Relaxed structures from a DFT study of the reaction O-SiH3* + H2O → O-SiH2(OH)* + H2 (co-reactant's ligand exchange; following O-H* + SiH3(NiPr2) → O-SiH3* + HNiPr2; the grafted Si is bonded to two O of the surface) on hydroxylated monoclinic HfO2(-111), with 2.3 terminal OH and 2.3 bridging OH per nm²

They can include metastable forms, forms that only their symmetry keeps from distorting, and reference structures, such as a clean host or a free molecule. Many lattices were held, and may come from another functional. Learned potentials proposed many of the starting structures, and made any amorphous part.

A slab (14 H, 36 Hf, 79 O and 1 Si atoms), relaxed in r2SCAN+rVV10 with the first 45 atoms held:
130
Lattice="11.8704 0 0 -4.9449 11.0328 0 0 0 25" pbc="T T F"
H 5.751 0.775 6.004
H 0.148 4.439 6
H 6.411 8.122 6.001
O 6.536 0.742 6.556
O 0.933 4.409 6.553
O 7.196 8.091 6.554
H 7.313 2.317 6.789
H 1.708 5.995 6.787
H -3.897 9.674 6.787
O 7.827 3.063 7.194
O 2.221 6.74 7.193
O -3.384 10.418 7.194
O 10.59 0.437 7.717
O 4.985 4.115 7.717
O -0.62 7.793 7.717
O 4.18 0.523 7.891
O -1.425 4.201 7.891
O 4.84 7.878 7.891
O 1.743 1.992 8.309
Hf 9.5 2.307 8.263
O 8.008 5.67 8.308
Hf 3.895 5.984 8.263
O 2.403 9.348 8.307
Hf -1.71 9.662 8.263
Hf 6.26 0.164 8.485
O 8.253 0.694 8.528
Hf 3.756 2.563 8.468
Hf 0.655 3.841 8.484
O 2.648 4.372 8.528
Hf -1.849 6.241 8.467
Hf 6.92 7.519 8.484
O -2.957 8.05 8.527
Hf 4.416 9.918 8.467
Hf 0.508 0.409 8.787
Hf 6.774 4.087 8.787
Hf 1.168 7.764 8.787
O 5.817 2.116 9.188
O 0.213 5.793 9.187
O 6.478 9.47 9.187
O -0.556 2.245 9.378
O 5.71 5.923 9.378
O 0.104 9.6 9.378
O 8.502 3.201 9.728
O 2.897 6.879 9.728
O -2.708 10.556 9.728
O 3.7 2.774 10.433
O -1.909 6.453 10.436
O 4.365 10.126 10.434
O 6.608 0.149 10.783
O 1.009 3.825 10.782
O 7.283 7.507 10.794
O 0.211 0.294 10.942
O 6.475 3.982 10.938
O 0.864 7.66 10.943
Hf 5.49 1.982 11.289
Hf -0.119 5.66 11.299
Hf 6.153 9.331 11.289
Hf -0.266 2.278 11.534
Hf 5.999 5.966 11.542
O 4.22 0.416 11.61
O -1.382 4.081 11.595
O 4.883 7.771 11.592
Hf 0.391 9.639 11.573
O 9.629 1.673 11.678
Hf 8.513 3.487 11.747
O 4.024 5.37 11.686
Hf 2.9 7.18 11.75
O -1.587 9.035 11.701
Hf -2.691 10.847 11.749
Hf 8.356 0.115 11.98
Hf 2.753 3.809 11.979
Hf -2.83 7.455 12.013
O 1.781 1.795 12.348
O 8.036 5.471 12.363
O 2.427 9.161 12.351
O 7.231 1.945 12.493
O 1.631 5.636 12.495
O -3.975 9.3 12.519
O 4.547 3.015 12.833
O -1.076 6.63 12.853
O 5.2 10.33 12.852
O -0.265 2.545 13.562
O 6.013 6.281 13.574
O 0.379 9.924 13.596
O 8.808 3.49 13.887
O 3.211 7.221 13.91
O -2.396 10.89 13.949
O 8.038 0.001 14.08
O 2.416 3.684 14.075
O -3.148 7.341 14.144
Hf 1.484 1.699 14.484
Hf 7.742 5.354 14.491
Hf 2.098 9.051 14.499
O 5.611 1.443 14.757
Hf 7.598 1.94 14.797
Hf 4.498 3.26 14.792
O 0.007 5.038 14.793
Hf 2.013 5.629 14.805
O 6.266 8.774 14.839
Hf -3.67 9.33 14.751
Hf 5.126 10.579 14.811
O 0.218 0.125 14.941
Hf -1.096 6.787 14.878
O 0.904 7.437 14.939
Hf -1.269 3.431 15.029
O 6.521 3.796 14.978
Hf 4.99 7.156 15.041
Hf -0.59 10.942 15.105
O 4.09 5.259 15.339
O 9.67 1.567 15.422
O -1.428 8.915 15.367
O 3.268 1.746 15.533
O 9.505 5.213 15.557
O 3.915 9.022 15.559
O 0.434 2.694 16.105
O 6.697 6.386 16.107
O 1.118 10.088 16.086
H 0.974 3.392 16.528
H 1.632 10.813 16.528
H 7.224 7.071 16.554
O 7.325 1.374 16.732
O -3.498 8.963 16.738
O 1.852 5.3 16.781
H -1.425 10.543 16.927
O -1.304 7.29 17.044
Si -1.887 8.964 17.051
H 8.113 1.347 17.283
H 1.098 5.65 17.265
H -1.567 6.737 17.786
H -1.645 9.106 18.514

A slab (14 H, 36 Hf, 79 O and 1 Si atoms), relaxed in r2SCAN+rVV10 with the first 45 atoms held:
130
Lattice="11.8704 0 0 -4.9449 11.0328 0 0 0 25" pbc="T T F"
H 5.751 0.775 6.004
H 0.148 4.439 6
H 6.411 8.122 6.001
O 6.536 0.742 6.556
O 0.933 4.409 6.553
O 7.196 8.091 6.554
H 7.313 2.317 6.789
H 1.708 5.995 6.787
H -3.897 9.674 6.787
O 7.827 3.063 7.194
O 2.221 6.74 7.193
O -3.384 10.418 7.194
O 10.59 0.437 7.717
O 4.985 4.115 7.717
O -0.62 7.793 7.717
O 4.18 0.523 7.891
O -1.425 4.201 7.891
O 4.84 7.878 7.891
O 1.743 1.992 8.309
Hf 9.5 2.307 8.263
O 8.008 5.67 8.308
Hf 3.895 5.984 8.263
O 2.403 9.348 8.307
Hf -1.71 9.662 8.263
Hf 6.26 0.164 8.485
O 8.253 0.694 8.528
Hf 3.756 2.563 8.468
Hf 0.655 3.841 8.484
O 2.648 4.372 8.528
Hf -1.849 6.241 8.467
Hf 6.92 7.519 8.484
O -2.957 8.05 8.527
Hf 4.416 9.918 8.467
Hf 0.508 0.409 8.787
Hf 6.774 4.087 8.787
Hf 1.168 7.764 8.787
O 5.817 2.116 9.188
O 0.213 5.793 9.187
O 6.478 9.47 9.187
O -0.556 2.245 9.378
O 5.71 5.923 9.378
O 0.104 9.6 9.378
O 8.502 3.201 9.728
O 2.897 6.879 9.728
O -2.708 10.556 9.728
O 3.7 2.768 10.432
O -1.91 6.453 10.437
O 4.363 10.123 10.435
O 6.608 0.146 10.784
O 1.006 3.828 10.781
O 7.282 7.507 10.796
O 0.209 0.293 10.942
O 6.475 3.982 10.937
O 0.864 7.659 10.943
Hf 5.492 1.979 11.289
Hf -0.123 5.663 11.302
Hf 6.154 9.331 11.289
Hf -0.267 2.278 11.534
Hf 6 5.964 11.541
O 4.22 0.417 11.615
O -1.384 4.083 11.599
O 4.885 7.77 11.601
Hf 0.388 9.638 11.573
O 9.627 1.673 11.677
Hf 8.512 3.487 11.748
O 4.023 5.369 11.677
Hf 2.902 7.179 11.749
O -1.589 9.038 11.698
Hf -2.693 10.851 11.751
Hf 8.355 0.113 11.98
Hf 2.754 3.806 11.969
Hf -2.829 7.457 12.017
O 1.776 1.798 12.346
O 8.034 5.472 12.365
O 2.426 9.157 12.354
O 7.23 1.943 12.494
O 1.631 5.635 12.497
O -3.974 9.301 12.519
O 4.554 3.021 12.83
O -1.073 6.643 12.858
O 5.199 10.33 12.852
O -0.273 2.542 13.559
O 5.996 6.253 13.579
O 0.375 9.914 13.598
O 8.797 3.49 13.891
O 3.211 7.205 13.907
O -2.401 10.899 13.949
O 2.43 3.686 14.057
O -3.157 7.336 14.146
O 3.088 11.029 14.081
Hf 1.472 1.707 14.492
Hf 7.743 5.351 14.495
Hf 2.095 9.045 14.5
O 5.601 1.445 14.749
Hf 7.592 1.938 14.795
Hf 4.496 3.262 14.788
O 0.001 5.037 14.758
Hf 1.991 5.614 14.791
O 6.262 8.771 14.836
Hf -3.67 9.332 14.752
Hf 5.124 10.578 14.811
O 0.213 0.124 14.941
Hf -1.097 6.787 14.891
Hf -1.269 3.427 15.035
O 6.512 3.797 14.989
Hf 4.988 7.156 15.038
O 0.913 7.429 14.964
Hf -0.597 10.939 15.101
O 9.661 1.563 15.418
O 4.062 5.276 15.415
O -1.457 8.921 15.356
O 3.266 1.754 15.535
O 9.509 5.215 15.557
O 3.91 9.016 15.56
O 0.424 2.703 16.091
O 6.693 6.386 16.109
O 1.115 10.088 16.08
H 0.939 3.462 16.484
H 1.627 10.813 16.523
H 7.224 7.068 16.556
O 7.314 1.376 16.732
O 1.706 5.002 16.718
O -3.505 8.98 16.741
H -1.4 10.535 16.937
O -1.28 7.329 17.041
Si -1.895 8.969 17.061
H 8.103 1.348 17.28
H 2.496 4.956 17.264
H -1.296 6.806 17.847
H -1.687 9.113 18.531

A slab (14 H, 36 Hf, 79 O and 1 Si atoms), relaxed in r2SCAN+rVV10 with the first 45 atoms held:
130
Lattice="11.8704 0 0 -4.9449 11.0328 0 0 0 25" pbc="T T F"
H 5.751 0.775 6.004
H 0.148 4.439 6
H 6.411 8.122 6.001
O 6.536 0.742 6.556
O 0.933 4.409 6.553
O 7.196 8.091 6.554
H 7.313 2.317 6.789
H 1.708 5.995 6.787
H -3.897 9.674 6.787
O 7.827 3.063 7.194
O 2.221 6.74 7.193
O -3.384 10.418 7.194
O 10.59 0.437 7.717
O 4.985 4.115 7.717
O -0.62 7.793 7.717
O 4.18 0.523 7.891
O -1.425 4.201 7.891
O 4.84 7.878 7.891
O 1.743 1.992 8.309
Hf 9.5 2.307 8.263
O 8.008 5.67 8.308
Hf 3.895 5.984 8.263
O 2.403 9.348 8.307
Hf -1.71 9.662 8.263
Hf 6.26 0.164 8.485
O 8.253 0.694 8.528
Hf 3.756 2.563 8.468
Hf 0.655 3.841 8.484
O 2.648 4.372 8.528
Hf -1.849 6.241 8.467
Hf 6.92 7.519 8.484
O -2.957 8.05 8.527
Hf 4.416 9.918 8.467
Hf 0.508 0.409 8.787
Hf 6.774 4.087 8.787
Hf 1.168 7.764 8.787
O 5.817 2.116 9.188
O 0.213 5.793 9.187
O 6.478 9.47 9.187
O -0.556 2.245 9.378
O 5.71 5.923 9.378
O 0.104 9.6 9.378
O 8.502 3.201 9.728
O 2.897 6.879 9.728
O -2.708 10.556 9.728
O 3.697 2.762 10.432
O -1.908 6.445 10.436
O 4.362 10.121 10.435
O 6.607 0.147 10.786
O 1.005 3.826 10.781
O 7.278 7.509 10.793
O 0.21 0.295 10.94
O 6.472 3.979 10.935
O 0.864 7.659 10.943
Hf 5.492 1.979 11.289
Hf -0.117 5.658 11.297
Hf 6.15 9.333 11.289
Hf -0.268 2.276 11.538
Hf 5.997 5.961 11.539
O 4.222 0.415 11.62
O -1.381 4.084 11.609
O 4.884 7.771 11.608
Hf 0.387 9.637 11.581
O 9.625 1.676 11.672
Hf 8.511 3.488 11.749
O 4.02 5.368 11.672
Hf 2.901 7.179 11.75
O -1.59 9.037 11.693
Hf -2.69 10.853 11.753
Hf 8.355 0.116 11.981
Hf 2.754 3.804 11.97
Hf -2.834 7.458 12
O 1.774 1.796 12.351
O 8.031 5.469 12.355
O 2.424 9.159 12.355
O 7.23 1.945 12.497
O 1.63 5.635 12.495
O -3.973 9.306 12.516
O 4.554 3.022 12.828
O 5.205 10.349 12.846
O -1.063 6.653 12.851
O -0.278 2.525 13.568
O 5.987 6.234 13.574
O 0.361 9.895 13.611
O 8.797 3.495 13.898
O 3.198 7.202 13.911
O -2.397 10.895 13.957
O 2.427 3.684 14.054
O -3.163 7.328 14.104
O 3.088 11.027 14.079
Hf 1.472 1.701 14.501
Hf 7.736 5.355 14.493
Hf 2.096 9.043 14.502
O 0 5.037 14.744
Hf -3.672 9.31 14.738
O 5.594 1.435 14.754
Hf 7.59 1.936 14.796
Hf 4.495 3.263 14.786
Hf 1.989 5.609 14.795
O 6.254 8.765 14.78
Hf 5.127 10.576 14.808
Hf -1.099 6.797 14.858
O 0.225 0.107 14.981
Hf -1.269 3.434 15.038
O 6.512 3.791 14.991
Hf 4.991 7.153 15.034
O 0.903 7.427 15.004
Hf -0.6 10.93 15.131
O 9.657 1.563 15.417
O 4.06 5.273 15.413
O -1.489 8.894 15.37
O 3.265 1.768 15.544
O 9.514 5.247 15.546
O 3.919 9.015 15.557
O 0.421 2.703 16.093
O 6.694 6.399 16.092
O 1.15 10.09 16.069
H 0.937 3.465 16.485
H 7.238 7.099 16.513
H 1.659 10.819 16.51
O 7.309 1.38 16.737
O 1.71 4.976 16.712
O -3.581 8.724 16.69
H -1.38 7.277 16.967
Si -1.986 8.743 17.081
O -1.472 10.456 17.072
H 8.101 1.358 17.283
H 2.494 4.941 17.267
H -1.528 10.965 17.886
H -1.872 8.686 18.571
